Calculated properties

Ba1 Ga3 Pt1 (space group #107); DFT (r2SCAN); interband contribution to ε2 at 0.5 eV: 49; interband contribution to ε2 at 0.75 eV: 37; interband contribution to ε2 at 1 eV: 32; interband contribution to ε2 at 1.25 eV: 38; interband contribution to ε2 at 1.5 eV: 32; interband contribution to ε2 at 2 eV: 15
Br4 I2 K2 U1 (space group #12); r²SCAN+U; EFG tensor eigenvalue Vzz for K: -0.32 ×10²¹ V/m²; η of the EFG at K: 0.71; K quadrupolar coupling magnitude: 0.473 MHz; frequency of the uppermost K NQR line: 0.256 MHz; EFG tensor eigenvalue Vzz for I: 11.7 ×10²¹ V/m²; η of the EFG at I: 0.14
Au1 In2 Zr1 (space group #123); DFT (r2SCAN); occupation n_4d per Zr atom: 3.3; Zr 4d-band center vs. EF (occupied states): -1.95 eV; occupation n_5d per Au atom: 9.6; Au 5d-band center vs. EF (occupied states): -4.79 eV; occupation n_5s per In atom: 1.1; In 5s-band center vs. EF (occupied states): -5.98 eV
Cu1 Fe2 O24 P6 Ti3 (space group #1); hybrid DFT (HSE06); max abs(m) in Fe atomic spheres: 3.55 Bohr magnetons; max abs(m) in Cu atomic spheres: 0.82 Bohr magnetons